First-principles data

When the (11-20) face of CdInAlO$_4$ in R3m, No. 160 (8.4 Å film) is calculated with PBE, the mean nearest-neighbor separation is 1.987 Å, the height difference between the highest and lowest nuclei in the film is 7.389 Å and the shortest interatomic distance d$_{min}$ is 1.790 Å. We ran PBEsol on the (001) face of Ti in Fm-3m, No. 225 (6.1 Å film) and found that its mean nearest-neighbor separation is 2.764 Å, its height difference between the highest and lowest nuclei in the film is 3.764 Å and its shortest interatomic distance d$_{min}$ is 2.764 Å. We ran rev-vdW-DF2 on a sheet of ZnGeSb$_2$ in P-4m2, No. 115 (1 layer) and found that its mean nearest-neighbor separation is 2.768 Å, its geometric thickness (center to center of the outermost atoms) is 3.608 Å and its lattice constant a is 4.198 Å. When a sheet of Mo$_3$SeS$_5$ is calculated with PBE, the mean nearest-neighbor separation is 2.426 Å, the geometric thickness (center to center of the outermost atoms) is 3.290 Å, the lattice constant a is 5.550 Å, the mean nearest-neighbour (NN) distance of selenium for a coordination number of 3 is 2.543 Å and the mean nearest-neighbour (NN) distance of sulfur for a coordination number of 3 is 2.412 Å. We ran r2SCAN+D3(BJ) on a sheet of arsenolamprite (As) (3 layers) and found that its mean nearest-neighbor separation is 2.469 Å, its geometric thickness (center to center of the outermost atoms) is 13.46 Å and its average interlayer spacing is 5.542 Å. We ran PBE on the (001) face of fcc Fe (7.0 Å film) (remark: not the ground state) and found that its mean nearest-neighbor separation is 2.463 Å and its shortest interatomic distance d$_{min}$ is 2.463 Å. We ran PBEsol on the (11-20) face of In$_2$NP in R3m, No. 160 (3.8 Å film) and found that its mean nearest-neighbor separation is 2.176 Å, its height difference between the highest and lowest nuclei in the film is 2.914 Å and its shortest interatomic distance d$_{min}$ is 2.066 Å. When the (10-10) face of HfRe$_2$ in P6$_3$/mmc, No. 194 (4.5 Å film) is calculated with PBEsol, the mean nearest-neighbor separation is 2.612 Å, the height difference between the highest and lowest nuclei in the film is 2.872 Å and the shortest interatomic distance d$_{min}$ is 2.352 Å. When the (100) surface of SrCa2MgPb2 in Pmn21 (10.2 Å film) is calculated with PBE, the mean nearest-neighbor separation is 3.081 Å, the height difference between the highest and lowest nuclei in the film is 8.107 Å and the shortest interatomic distance d$_{min}$ is 2.813 Å. We ran PBE on BaZrO$_3$ in Imma, No. 74 (remark: doubtful) and found that its mean nearest-neighbor separation is 2.263 Å and its mean nearest-neighbour (NN) distance of barium for a coordination number of 8 is 2.945 Å. When the (001) face of TiNiSi in P4/nmm, No. 129 (18.6 Å film) is calculated with PBE, the mean nearest-neighbor separation is 2.444 Å, the height difference between the highest and lowest nuclei in the film is 16.20 Å and the shortest interatomic distance d$_{min}$ is 2.359 Å. We ran PBE on the (110) face of chalcopyrite CuAlSe$_2$ (10.0 Å film) and found that its mean nearest-neighbor separation is 2.384 Å, its height difference between the highest and lowest nuclei in the film is 8.825 Å and its shortest interatomic distance d$_{min}$ is 2.323 Å. When the (100) surface of Au2SnTe3 in Imm2 (4.6 Å film) is calculated with PBEsol, the mean nearest-neighbor separation is 2.657 Å, the height difference between the highest and lowest nuclei in the film is 2.699 Å and the shortest interatomic distance d$_{min}$ is 2.629 Å. We ran PBEsol on the (10-10) face of L11 NiCu in R-3m, No. 166 (5.0 Å film) and found that its mean nearest-neighbor separation is 2.402 Å, its height difference between the highest and lowest nuclei in the film is 4.192 Å and its shortest interatomic distance d$_{min}$ is 2.350 Å. We ran PBEsol on the (11-20) surface of C7Si in P3m1 (6.6 Å film) and found that its mean nearest-neighbor separation is 1.519 Å, its height difference between the highest and lowest nuclei in the film is 6.081 Å and its shortest interatomic distance d$_{min}$ is 1.364 Å. We ran PBE on the (110) surface of rock-salt HfC in Fm-3m (9.9 Å film) and found that its mean nearest-neighbor separation is 2.227 Å, its height difference between the highest and lowest nuclei in the film is 8.058 Å and its shortest interatomic distance d$_{min}$ is 2.172 Å. We ran PBE+D3(BJ) on a sheet of ScSbSeTe$_2$ in R3m, No. 160 (1 layer) and found that its mean nearest-neighbor separation is 2.883 Å, its geometric thickness (center to center of the outermost atoms) is 6.891 Å and its lattice constant a is 4.071 Å. We ran PBE on the (110) face of NbBi in I4$_1$md, No. 109 (8.2 Å film) and found that its mean nearest-neighbor separation is 2.691 Å, its height difference between the highest and lowest nuclei in the film is 6.978 Å and its shortest interatomic distance d$_{min}$ is 2.510 Å. We ran PBE on the (001) surface of NaLuO2 in I41/amd (5.0 Å film) and found that its mean nearest-neighbor separation is 2.171 Å, its height difference between the highest and lowest nuclei in the film is 3.049 Å and its shortest interatomic distance d$_{min}$ is 2.080 Å. We ran PBE on the (110) face of γ-TiAl in P4/mmm, No. 123 (16.0 Å film) and found that its mean nearest-neighbor separation is 2.804 Å, its height difference between the highest and lowest nuclei in the film is 13.93 Å and its shortest interatomic distance d$_{min}$ is 2.786 Å. When the (010) face of TiNb$_2$CN$_2$ in Imm2, No. 44 (4.3 Å film) is calculated with PBEsol, the mean nearest-neighbor separation is 2.109 Å, the height difference between the highest and lowest nuclei in the film is 2.382 Å and the shortest interatomic distance d$_{min}$ is 2.065 Å. We ran PBE+D3(BJ) on a sheet of NbSe$_2$ in R-3m, No. 166 (1 layer) and found that its mean nearest-neighbor separation is 2.599 Å, its geometric thickness (center to center of the outermost atoms) is 3.369 Å and its lattice constant a is 3.428 Å. When the (11-20) face of EuGaAl$_2$As in P3m1, No. 156 (4.2 Å film) is calculated with PBEsol, the mean nearest-neighbor separation is 2.616 Å, the height difference between the highest and lowest nuclei in the film is 2.881 Å and the shortest interatomic distance d$_{min}$ is 2.492 Å. When the (010) surface of Pt2GeSi in P21/m (7.3 Å film) is calculated with PBE, the mean nearest-neighbor separation is 2.414 Å, the height difference between the highest and lowest nuclei in the film is 5.955 Å and the shortest interatomic distance d$_{min}$ is 2.367 Å. We ran LDA on the (11-20) face of Cd$_2$STe in P3m1, No. 156 (4.3 Å film) and found that its mean nearest-neighbor separation is 2.502 Å, its height difference between the highest and lowest nuclei in the film is 3.065 Å and its shortest interatomic distance d$_{min}$ is 2.427 Å. When the (010) face of Cs$_2$HfS$_3$ in P2$_1$/m, No. 11 (3.9 Å film) is calculated with PBEsol, the mean nearest-neighbor separation is 2.713 Å, the height difference between the highest and lowest nuclei in the film is 3.628 Å and the shortest interatomic distance d$_{min}$ is 2.336 Å. When the (10-10) face of AgCu$_2$ in P-3m1, No. 164 (7.0 Å film) is calculated with r²SCAN, the mean nearest-neighbor separation is 2.515 Å, the height difference between the highest and lowest nuclei in the film is 5.471 Å and the shortest interatomic distance d$_{min}$ is 2.439 Å. We ran PBE+D3(BJ) on a sheet of ZrMoS$_4$ in Pmma, No. 51 (2 layers) and found that its mean nearest-neighbor separation is 2.446 Å, its geometric thickness (center to center of the outermost atoms) is 9.179 Å and its average interlayer spacing is 5.968 Å. We ran PBEsol on the (001) face of B20 RuSi (9.4 Å film) and found that its mean nearest-neighbor separation is 2.406 Å, its height difference between the highest and lowest nuclei in the film is 7.761 Å and its shortest interatomic distance d$_{min}$ is 2.385 Å. We ran PBEsol on the (110) face of ScVGe$_4$ in F222, No. 22 (4.3 Å film) and found that its mean nearest-neighbor separation is 2.571 Å, its height difference between the highest and lowest nuclei in the film is 2.696 Å and its shortest interatomic distance d$_{min}$ is 2.537 Å. We ran PBEsol on the (001) surface of rock-salt NaF in Fm-3m (13.9 Å film) and found that its mean nearest-neighbor separation is 2.312 Å, its height difference between the highest and lowest nuclei in the film is 11.60 Å and its shortest interatomic distance d$_{min}$ is 2.302 Å. We ran PBEsol on the (10-10) face of HfTiN$_2$ in P-3m1, No. 164 (10.5 Å film) and found that its mean nearest-neighbor separation is 2.131 Å, its height difference between the highest and lowest nuclei in the film is 9.135 Å and its shortest interatomic distance d$_{min}$ is 2.052 Å.